Compound  Space group  Method  Result  expt.
hexagonal diamond elemental tin  -  GGA-PBEsol  shear modulus (VRH average) 23.22 GPa; Hill-averaged Young's modulus 59.06 GPa; elastic constant C11 77.15 GPa; elastic constant C12 30.02 GPa; elastic constant C13 20.73 GPa; elastic constant C33 90.34 GPa  Sn (tetragonal, I41/amd): shear modulus = 18.4 GPa, Young's modulus = 49.9 GPa
Ba2BiTaO6  C2/m  MACE-MPA-0+D3(BJ) (machine-learned potential)  shear modulus (VRH average) 41.66 GPa; Hill-averaged Young's modulus 113.2 GPa; energy relative to the Fm-3m phase -18.12 meV/atom; ν_H 0.359; longitudinal sound velocity v_l (polycrystalline) 4.903 km s⁻¹; polycrystalline shear wave velocity 2.299 km s⁻¹  -
GaAlN2  P4/mmm  GGA-PBE  shear modulus (VRH average) 172.3 GPa; Hill-averaged Young's modulus 414.7 GPa; elastic constant C11 517.5 GPa; elastic constant C12 15.86 GPa; elastic constant C13 166.2 GPa  -
B3N2P  P3m1  PET-OMat-S (machine-learned potential)  shear modulus (VRH average) 178.8 GPa; Hill-averaged Young's modulus 431.5 GPa; elastic constant C11 420.8 GPa; elastic constant C12 128.0 GPa; elastic constant C13 125.2 GPa; elastic constant C33 648.9 GPa  -
YSc3Al4N8  R-3m  PET-MAD-S 1.6+D3(BJ) (machine-learned potential)  shear modulus (VRH average) 161.9 GPa; Hill-averaged Young's modulus 388.0 GPa; elastic constant C11 445.9 GPa; elastic constant C12 113.3 GPa; elastic constant C13 78.25 GPa; elastic constant C33 496.7 GPa  -
calcite-type aluminium orthoborate  R-3c  PET-OMat-S (machine-learned potential)  shear modulus (VRH average) 125.7 GPa; Hill-averaged Young's modulus 311.6 GPa; elastic constant C11 471.4 GPa; elastic constant C12 139.3 GPa; elastic constant C13 85.98 GPa; elastic constant C33 294.1 GPa  -
RbLiH2  P4/mmm  PET-OMAD-S (machine-learned potential)  shear modulus (VRH average) 12.13 GPa; Hill-averaged Young's modulus 29.32 GPa; elastic constant C11 31.06 GPa; elastic constant C12 12.56 GPa; elastic constant C13 5.68 GPa; elastic constant C33 41.15 GPa  -
B20 cobalt monogermanide  -  SevenNet-0 (machine-learned potential)  shear modulus (VRH average) 43.83 GPa; Hill-averaged Young's modulus 120.7 GPa; elastic constant C11 203.0 GPa; elastic constant C12 143.2 GPa; elastic constant C44 56.61 GPa  -